{"formula": "t-Hf0.5Zr0.5O2 (101) slab in vacuum (P42/nmc, 6 cation layers)", "case": "indexed on a 3.6 × 3.6 × 5.2 Å cell, Hf and Zr in alternate planes, with 2 H2O taken up on each face, doped with 1 Si for Hf per 45 Å² cell, dopants in the second cation layer at the face with the higher vacuum level before doping", "xc": "r2SCAN+rVV10", "remark": "not checked against measurements; sensitive to the arrangement of H", "change on doping in the vacuum-level step (face with the higher vacuum level before doping minus face with the lower vacuum level before doping) [eV]": -0.02}